Ta₅NbC₆ (P-3m1)
functional: WC
density of states within about 0.4 eV of the Fermi level: 0.329 states/eV per atom

La₃As₂Se (C2/m)
functional: r2SCAN+SOC
density of states within about 0.4 eV of the Fermi level: 0.344 states/eV per atom

PtNi₅B₆ (Cm)
functional: DFT (PBEsol)
density of states within about 0.4 eV of the Fermi level: 0.311 states/eV per atom

NbZrGe (P4/nmm)
functional: DFT (LDA)
density of states within about 0.4 eV of the Fermi level: 0.528 states/eV per atom

Nb₂ZrN₃ (P4/nmm)
functional: HISS
density of states within about 0.4 eV of the Fermi level: 0.302 states/eV per atom

AlMg₂Ca₃ (P4/mmm)
functional: hybrid DFT (HSE06)
density of states within about 0.4 eV of the Fermi level: 0.568 states/eV per atom

cadmium selenide (CdSe) (P3₁21)
functional: DFT (PBEsol)
density of states within about 0.4 eV of the Fermi level: 0.044 states/eV per atom

Zn₆Ti₃Si₂Ge (C2/m)
functional: HSE12+SOC
density of states within about 0.4 eV of the Fermi level: 0.222 states/eV per atom
energy of mixing from TiZn2Si and TiZn2Ge in the P4/mmm structure: 1.119 meV/atom

Sn₂InNi₃ (R32)
functional: BEEF-vdW
density of states within about 0.4 eV of the Fermi level: 0.550 states/eV per atom

NbSn3S8 (P-3m1)
functional: DFT (LDA)
density of states within about 0.4 eV of the Fermi level: 0.309 states/eV per atom

WSi₅C₆ (P3m1)
functional: r2SCAN+D3(BJ)-ATM
density of states within about 0.4 eV of the Fermi level: 0.163 states/eV per atom

ordered PtS₀.₇₅Se₁.₂₅ (P3m1), (0001)-plane biaxial strain: +3%, cell clamped out of plane
functional: rev-vdW-DF2
density of states within about 0.4 eV of the Fermi level: 0.218 states/eV per atom

AgLi₂Pd₃Sc₆ (Immm)
functional: DFT (PBEsol)
density of states within about 0.4 eV of the Fermi level: 0.833 states/eV per atom
shear modulus (Hill average): 34.57 GPa
Young's modulus (Hill average): 91.70 GPa
highest zone-centre vibration of the computed cell: 376.6 cm⁻¹
energy of mixing from Sc2PdAg and Sc2PdLi in the Fm-3m structure: -3.170 meV/atom
Poisson's ratio (Hill average): 0.326

NbMo2W (Ama2)
functional: AM05
density of states within about 0.4 eV of the Fermi level: 0.747 states/eV per atom

Cd3Cu3S2Se4 (P-3m1)
functional: hybrid DFT (HSE06)
remark: doubtful
density of states within about 0.4 eV of the Fermi level: 0.291 states/eV per atom

Ge₃In₂S₆ (R3m)
functional: DFT (LDA)
density of states within about 0.4 eV of the Fermi level: 0.167 states/eV per atom

MnP-type nickel monosilicide
functional: hybrid DFT (HSE06)
density of states within about 0.4 eV of the Fermi level: 0.193 states/eV per atom

PbZrLa (P4/nmm)
functional: DFT (PBEsol)
density of states within about 0.4 eV of the Fermi level: 1.252 states/eV per atom
highest zone-centre vibration of the computed cell: 180.3 cm⁻¹

WMg₃N₃ (Cmcm)
functional: DFT (r2SCAN)
density of states within about 0.4 eV of the Fermi level: 0.072 states/eV per atom

Ni₂TiSi₂ (Fmmm)
functional: HISS
density of states within about 0.4 eV of the Fermi level: 0.440 states/eV per atom
highest zone-centre vibration of the computed cell: 572.0 cm⁻¹

Cu₃Rh₂ (C2/m)
functional: DFT (r2SCAN)
density of states within about 0.4 eV of the Fermi level: 0.800 states/eV per atom

fcc platinum
functional: DFT (LDA)
density of states within about 0.4 eV of the Fermi level: 1.473 states/eV per atom

AlHf₂ (Amm2)
functional: HISS
density of states within about 0.4 eV of the Fermi level: 0.379 states/eV per atom

Au₅Nb (P2/m)
functional: hybrid DFT (HSE06)
density of states within about 0.4 eV of the Fermi level: 0.548 states/eV per atom

Sn₃Bi₂P₆ (R3m), in the unit cell of Bi₂Sn₃As₆
functional: DFT (PBEsol)
density of states within about 0.4 eV of the Fermi level: 0.252 states/eV per atom

CrMo₃ZrHf (R3m)
functional: DFT (LDA)
density of states within about 0.4 eV of the Fermi level: 0.671 states/eV per atom

ordered Mg₀.₇₅Cd₀.₁₂₅Zn₀.₁₂₅Se (P4/mmm)
functional: DFT (PBEsol)
remark: doubtful
density of states within about 0.4 eV of the Fermi level: 0.147 states/eV per atom

Ta₄Ni₂S₇O₅ (Amm2)
functional: DFT (PBEsol)
density of states within about 0.4 eV of the Fermi level: 0.331 states/eV per atom
highest zone-centre vibration of the computed cell: 848.9 cm⁻¹
largest spin moment on one atom: 0.499 μB

Nb₃Ta₄ (P6/mmm)
functional: v2-sregTM
density of states within about 0.4 eV of the Fermi level: 0.970 states/eV per atom

W₃Nb₂Ta (P4/mmm)
functional: hybrid DFT (HSE06)
density of states within about 0.4 eV of the Fermi level: 0.612 states/eV per atom

Ru₂N (Pnnm)
functional: hybrid DFT (HSE06)
density of states within about 0.4 eV of the Fermi level: 0.605 states/eV per atom
highest zone-centre vibration of the computed cell: 624.7 cm⁻¹

Pd3Te2 (R32)
functional: TM
density of states within about 0.4 eV of the Fermi level: 0.357 states/eV per atom